{"compound": "Hf3Zr3Al2N2", "space_group": "Amm2", "method": "DFT (PBEsol)", "electronic density of states near the Fermi level (within about 0.4 eV) [states/eV per atom]": 0.541}
{"compound": "tetragonal Zn6Te5Se", "space_group": "P-4m2, no. 115", "method": "Stillinger-Weber (force field)", "isotropic shear modulus μ (Hill approximation) [GPa]": 22.91, "modulus of elasticity (Hill average) [GPa]": 60.68, "elastic stiffness coefficient c11 [GPa]": 89.42, "elastic stiffness coefficient c12 [GPa]": 38.18, "elastic stiffness coefficient c13 [GPa]": 45.53, "elastic stiffness coefficient c33 [GPa]": 81.36}